First-principles data

•N≡Ga2Al dangling bond with an added F, near the interface of Si3N4 on polar-face Al0.25Ga0.75N, distance from interface 2 1.1 Å, within Al0.25Ga0.75N, (000-1) N-face in contact with Si3N4
functional: DFT-r2SCAN
remark: one site in one model; the site was built around H, so may be tight; a lower structure may be missing; the passivant doesn't stay bonded at the defect; the defect moves or rebonds away from this site; its depth differs with its charge; not checked against measurements
binding energy (bound if positive) versus interstitial F at a depth of 6.0 Å in Al0.25Ga0.75N, Fermi energy at mid-gap of Al0.25Ga0.75N: 1.76 eV
F trapping energy relative to the F interstitial 6.0 Å into Al0.25Ga0.75N (positive = bound), E_F = E_C of Al0.25Ga0.75N: 1.51 eV